clean Mo(110), reaction MoO2(acac)2 → MoO2(acac)2* (between the inhibitors; MoO2(acac)2 = bis(acetylacetonato)dioxomolybdenum) at a full inhibitor layer of bis(dimethylamino)dimethylsilane (bound by SiMe2(NMe2)2 → SiC6H17N2* + ½ H2; 2.0 per nm²), A = 1.54 nm² per cell by rev-vdW-DF2//r2SCAN+rVV10 (remark: not checked against measurements; the inhibitors move aside, over an unknown barrier) => reaction energy (from the separated reactants to the adsorbed products) -1.22 eV
wurtzite AlN in No. 186, V_Al–Be_Al, total magnetic moment 1 μB for q = -1 and 0 μB for q = -2 by DD-r2SCAN (remark: the spin is unsure; may be a broken-symmetry spin state; the pair isn't bound at some charges; such values missed their lab check) => vertical emission energy if radiative (electron capture at charge -1) 3.05 eV, vertical photoionization energy (electron release from charge -2) 4.58 eV, vertical emission energy if radiative (hole capture at charge -2) 2.06 eV, vertical photoionization energy (hole release from charge -1) 3.60 eV
O at the coincidence-site interface formed by joining Mo(110) to Ru(0001), energetically preferred interstitial position, 1.05 nm² per solute atom, surface-cell ratio 15:16, rotation angle 24.7°, 3% and 0.9% strain applied to Ru by DFT (r2SCAN) (remark: not checked against measurements; an idealized interface, with no sites tried inside the Ru) => segregation energy from an interstitial site in bulk Mo (negative if bound) -1.08 eV
self-standing CeO2(110) film of 8 cationic layers derived from the bulk Fm-3m fluorite structure, 1 O per face in a 42 Å² surface unit cell, each replaced with 2 F by one-shot HSE06 on r2SCAN+rVV10 orbitals and geometries (remark: this method missed its lab check; the k-mesh can miss a band edge) => ionisation energy (from the bulk band edge, mean of both faces) 8.37 eV
aminated monoclinic HfO2(001), with 3.8 bridging NH2 and 3.8 bridging OH per nm², after adsorbing 5.7 HF per nm², 1.05 nm² cell by r2SCAN+rVV10 (remark: a rebuilt layer, which a real surface needn't reach; the starting surface has a lower form) => mean Bader charge (added F bonded to 2 Hf) -0.79 e, mean F-Hf bond length (added F bonded to 2 Hf) 2.131 Å
amorphous phase of In-Ga-Zn-O with 1:2:1 cation stoichiometry, Zn atom (neighbours O at 1.91, 1.97, 2.05 and 2.12 Å; nearest metal In at 3.04 Å; 2.04 Å from the defect) at an O vacancy (charge +1; the missing O was bonded to 2 Ga and 1 Zn; nearest metals Ga at 1.7 Å, Zn at 2.0 Å, Ga at 2.6 Å, Zn at 3.4 Å and Ga at 3.5 Å) by DFT (r2SCAN) (remark: not checked against measurements; a learned potential made the glass; the isotropic part lacks core polarization; this form is never the stable one in HSE06) => isotropic ⁶⁷Zn hyperfine coupling 7.5 MHz, principal ⁶⁷Zn hyperfine value (smallest in size) 3.4 MHz, principal ⁶⁷Zn hyperfine value (middle in size) 7.2 MHz, principal ⁶⁷Zn hyperfine value (largest in size) 11.9 MHz
an O vacancy in amorphous Ga2O3, mean over sites by DFT (r2SCAN) (remark: a learned potential made the glass; not checked against measurements) => lowest single-hop barrier (charge +2, the vacancy moves) 0.57 eV
amorphous Si3N4 with 4.3 F and 4.3 NH per nm², MoF6 adsorbed, 1.16 nm² cell by rev-vdW-DF2//r2SCAN+rVV10 (remark: not checked against measurements; one patch of a glass that a learned potential made; the slab has a lower form) => molecular adsorption energy (negative if bound) -0.32 eV
gas-phase reaction SiEt4 → SiEt3 + Et by PBE0-D3(BJ) => Si-C distance to the leaving ligand in the reactant 1.884 Å, total Wiberg-Mayer bond order to the leaving ligand 0.88, relaxed force constant of the bond that breaks 272 N/m, Bader charge on the leaving ligand in the reactant -0.70 e, electronic dissociation energy to unrelaxed fragments 403 kJ/mol
Si3Ge (P-4m2) with Sn on 2.08% of the Si sites (7.5×10²⁰ cm⁻³), ordered alloy, periodic array of neutral dopants, site beside 2 Si and 2 Ge, at the undoped r2SCAN lattice, site symmetry mm2, no spin-orbit coupling by DFT (r2SCAN) (remark: not checked against measurements; another form is close in energy, and other methods may prefer it) => dopant scattering potential for electrons (rms matrix element times cell volume, between states 0.57 Å⁻¹ apart and 0.21 eV from the band edge) 21 eV Å³
CN–CN bond cleavage in gas-phase C2N2, parent molecule: cyanogen by r2SCAN-D4//ωB97X-D3(BJ) (remark: not checked against measurements) => bond dissociation energy at 0 K 5.95 eV
the aqueous cleavage of the P-O bond of PO(OH)2-OPO(OH)2 (a cluster model of phosphosilicate glass) by acid hydrolysis with H3O⁺, 3 further explicit waters, etchant at 1 mol/L, associative path by ωB97M-V/C-PCM//B3LYP-D4 (remark: this method missed its lab check; probably too high, as the hydronium must stay beside the bond) => Gibbs energy barrier at 25 °C (largest rise from the reactants or any minimum reached first) 78.5 kJ/mol, log10 of the Eyring rate per bond in s⁻¹ (25 °C, 1 mol/L of etchant) -1.0
reaction Al(Me-amd)Cl2* → AlCl2* + Me-amd* on Al-terminated θ-CuAl2(001), Me-amd: N,N'-dimethylacetamidinate by optB88-vdW//rev-vdW-DF2 (remark: this method puts whole depositions too far uphill) => reaction energy (each species adsorbed separately) 0.16 eV
Q³ α-cristobalite SiO2(101) surface (4.9 SiOH nm⁻²), band of the O-H stretch of OH bonded to Hf (the highest in wavenumber of 3 such; one mode per cell) at the reacting site before the step Hf-O-H* + SiCl4 → Hf-O-SiCl3* + HCl (earlier: HfCl4 binds at O-H and loses Cl as HCl, then H2O replaces the grafted group's Cl with OH, releasing HCl (three times)), in-plane cell area of 1.6 nm² by rev-vdW-DF2 (remark: such values missed their lab check in r2SCAN+rVV10) => harmonic wavenumber 3804 cm-1
Ta(110)-supported Rh3 cluster, most stable isomer lying flat on the surface by r2SCAN+rVV10 => shortest Rh-Rh distance within the cluster 2.88 Å, shortest distance to a surface Ta atom 2.45 Å, net Bader charge on the cluster -2.58 e, net Hirshfeld spin moment on the cluster 0.0 μB, adhesion energy against the free cluster frozen in this shape (positive if bound) 17.30 eV
a-Ga-Zn-O (cation ratio Ga:Zn = 1:5), H atom (of a hydroxyl; nearest O at 0.993 and 1.78 Å; its O has Zn at 1.92 Å (which has 4 O), Zn at 2.03 Å (4 O), Zn at 2.14 Å (4 O)) at interstitial H (charge -1; as a hydroxyl; nearest metals Zn at 2.4 Å, Zn at 2.4 Å, Zn at 2.6 Å, Zn at 2.6 Å and Zn at 2.7 Å) by LAK on r2SCAN geometries (remark: such values missed their lab check, which had only other elements; a learned potential made the glass; metals trap two of the electrons, and in HSE06 such forms are almost never as stable as charge +1; includes a lasting rearrangement of the glass) => quadrupole coupling C_Q of ²H 0.211 MHz, field-gradient asymmetry η 0.07